First-principles data

When cubic In2MnO4 in Fd-3m is calculated with r²SCAN+U shifted to the HSE06 gap, the RI (long-wavelength limit) is 1.97, the ion-clamped dielectric constant is 3.87, the index of refraction at 589 nm is 2.05, the absorption threshold for vertical transitions at α = 1 μm⁻¹ is 2.41 eV, the calculated absorption onset relative to the band gap is 0.04 eV and the absorption threshold for vertical transitions at α = 10 μm⁻¹ is 4.49 eV.
When rhombohedral B6Ba2MgO12 in R-3 is calculated with r²SCAN shifted to the HSE06 gap, the RI (long-wavelength limit) is 1.67, the ion-clamped dielectric constant is 2.78, the index of refraction at 589 nm is 1.68, the Δn (long-wavelength limit) is 0.083, the birefringence at a wavelength of 589 nm is 0.086 and the Vd is 71.
When LiLaSe2 in R-3m is calculated with r²SCAN+rVV10 shifted to the HSE06 gap, the RI (long-wavelength limit) is 2.47, the ion-clamped dielectric constant is 6.10, the index of refraction at 589 nm is 2.66, the Δn (long-wavelength limit) is 0.089, the birefringence at a wavelength of 589 nm is 0.099 and the absorption threshold for vertical transitions at α = 1 μm⁻¹ is 3.21 eV.
When monoclinic B5H3O11Sr2 in C2 is calculated with r²SCAN shifted to the HSE06 gap, the RI (long-wavelength limit) is 1.61, the ion-clamped dielectric constant is 2.59, the index of refraction at 589 nm is 1.62, the Δn (long-wavelength limit) is 0.044, the birefringence at a wavelength of 589 nm is 0.045 and the Vd is 85.
We ran r²SCAN+rVV10 shifted to the HSE06 gap on C2H7N11 in P-1 and found that its RI (long-wavelength limit) is 1.72, its ion-clamped dielectric constant is 2.96, its index of refraction at 589 nm is 1.75, its Δn (long-wavelength limit) is 0.421, its birefringence at a wavelength of 589 nm is 0.454 and its Vd is 31.
When triclinic AuBr6Cs in P-1 is calculated with r²SCAN+rVV10 shifted to the HSE06 gap, the RI (long-wavelength limit) is 2.28, the ion-clamped dielectric constant is 5.18, the index of refraction at 589 nm is 2.61, the Δn (long-wavelength limit) is 0.468, the birefringence at a wavelength of 589 nm is 0.668 and the absorption threshold for vertical transitions at α = 1 μm⁻¹ is 2.40 eV.
We ran r²SCAN+rVV10 shifted to the HSE06 gap on monoclinic C29H20CoN2O3P in C2 and found that its RI (long-wavelength limit) is 1.80, its ion-clamped dielectric constant is 3.24, its index of refraction at 589 nm is 1.85, its Δn (long-wavelength limit) is 0.075, its birefringence at a wavelength of 589 nm is 0.081 and its Vd is 24.
When K4ScPu3O8 in R-3m is calculated with r²SCAN shifted to the HSE06 gap, the RI (long-wavelength limit) is 2.15, the ion-clamped dielectric constant is 4.62, the index of refraction at 589 nm is 2.68, the Δn (long-wavelength limit) is 0.329, the birefringence at a wavelength of 589 nm is 1.012 and the absorption threshold for vertical transitions at α = 1 μm⁻¹ is 1.89 eV.